Simulation summary

a-SiO2 slab with 4.1 surface OH per nm², tricarbonyl(trimethylenemethane)ruthenium adsorbed on a full inhibitor layer of acetic acid (bound by AcOH + OH* → C2H3O2* + H2O; 3.4 per nm²), in-plane cell area 1.45 nm² / transition-state theory on optB88-vdW//r²SCAN+rVV10 (remark: not checked against measurements; one patch of a glass that a learned potential made; the slab has a lower form; with estimated vibrations) / activation energy for molecular desorption from the Arrhenius equation at 250 °C 0.68 eV / log10 k_des (k_des in s⁻¹) for desorption of the intact molecule at 150 °C 9.4 / log10 k_des (k_des in s⁻¹) for desorption of the intact molecule at 250 °C 11.0 / log10 k_des (k_des in s⁻¹) for desorption of the intact molecule at 350 °C 12.0